First-principles data

formula & case & method & remark & result \\
\hline
a-InGaO (In:Ga = 3:1) & In atom (with a share of the trapped electrons; neighbours O at 2.06, 2.13, 2.23 and 2.27 Å; nearest metal In at 2.71 Å; 2.03 Å from the defect) at an O vacancy holding one H (charge -1; as H on metal; the missing O was bonded to 2 In and 1 Ga; nearest metals In at 2.0 Å, In at 2.0 Å, In at 3.4 Å, In at 3.4 Å and In at 3.5 Å) & r²SCAN ΔSCF & not checked against measurements; a learned potential made the glass; metals trap two of the electrons, and in HSE06 such forms are almost never as stable as charge +1; without the cell's charged background, about 0.2 eV higher per unit of positive charge & core-electron binding energy shift ΔCEBE of In 3d from the In mean in the defect-free film -0.25 eV \\
Si-I & indium at a substitutional site complexed with antimony at a substitutional site, charge 0, atom: In with 3 Si at 2.50 Å and 1 Sb at 2.74 Å, part of the defect & r²SCAN ΔSCF & such values missed their lab check, which had only other elements; one k-point can split like atoms by about 0.3 eV & In 3d BE shift referenced to the indium-on-silicon defect with charge -1 0.59 eV; initial-state In 3d binding-energy shift with respect to the In_Si defect with charge -1 0.56 eV; final-state contribution to the In 3d core-level shift relative to In on the Si site in charge state -1 0.03 eV \\